When ordered Cd0.5Mg0.5S0.5Se0.5 (space group P3m1, no. 156) is calculated with DFT-PBEsol, the low-frequency dielectric constant is 8.
When BaSr2Sb2 (space group P-3m1, no. 164) is calculated with DFT-PBEsol (remark: doubtful: it relaxed to a cell whose proportions differ from the given one's by over 8%), the low-frequency dielectric constant is 18.
We ran DFT-PBEsol on LuNa2GaS4 (space group I-4, no. 82) and found that its low-frequency dielectric constant is 7.
When Ga2AlBP4 (space group R3m) (-2.25% biaxial strain in the (11-20) plane, other dimensions held) is calculated with DFT (r2SCAN) (remark: doubtful), the low-frequency dielectric constant is 10.